{"formula": "normally bonded Si-Si pair near the interface between SiO2 and the (001) face of Si0.75Ge0.25 constrained to the Si in-plane lattice parameter", "case": "1.5 Å into the Si0.75Ge0.25 from interface 1, total charge 0, reaction: Si-Si + HF → Si-F + H-Si", "xc": "HISS", "remark": "one path at one site in one model; not checked against measurements", "energy of the initial state relative to the neutral site alone and HF in the gas [eV]": 1.63, "energy of the final state relative to the neutral site alone and HF in the gas [eV]": -0.16}
{"formula": "normal Ga–O bond near the Al2O3/GaN interface on the (0001) face", "case": "0.1 Å into the amorphous Al2O3 from interface 1, the Ga face, (0001), of GaN against Al2O3, total charge 0, reaction: among the atoms of Ga-O + HF, a step that breaks Ga-O, Al-F, O-H and Al-F and forms Ga-F, O-H, O-Al and O-Al", "xc": "r2SCAN meta-GGA", "remark": "one path at one site in one model; not checked against measurements", "energy of the initial state relative to the neutral site alone and HF in the gas [eV]": -1.07, "energy of the final state relative to the neutral site alone and HF in the gas [eV]": 0.25}
{"formula": "a regular Si-O bond near the interface of amorphous Al2O3 on amorphous SiO2", "case": "0.4 Å into the amorphous Al2O3 from interface 1, total charge 0, reaction: Si-O + HF → Si-F + H-O", "xc": "RPBE", "remark": "one path at one site in one model; an end point may not be fully relaxed; not checked against measurements", "energy of the initial state relative to the neutral site alone and HF in the gas [eV]": 0.09, "energy of the transition state relative to the neutral site alone and HF in the gas [eV]": 1.85, "energy of the final state relative to the neutral site alone and HF in the gas [eV]": 1.20}
{"formula": "near-interface O vacancy in the nitrided SiO2/4H-SiC system on the polar (0001) and (000-1) faces", "case": "0.4 Å into the amorphous SiO2 from interface 1, the Si face, (0001), of 4H-SiC against nitrided SiO2, total charge 0, reaction: Si-Si + HF → Si-F + H-Si", "xc": "r2SCAN+rVV10", "remark": "one path at one site in one model; may include a change elsewhere in the stack; not checked against measurements", "energy of the initial state relative to the neutral site alone and HF in the gas [eV]": -0.42, "energy of the transition state relative to the neutral site alone and HF in the gas [eV]": 0.56, "energy of the final state relative to the neutral site alone and HF in the gas [eV]": -1.87}